DFT results

PBEsol predicts that InP (-1.2% [110] uniaxial strain) has a B0 of 69 GPa. In experiments on unstrained InP (zincblende, F-43m), the bulk modulus is 71.1 GPa (single crystal, 300 K, from measured elastic constants, ultrasonic wave velocities). PET-OMAD-S (machine-learned potential) predicts that YP (space group Fm-3m) has a B0 of 93 GPa.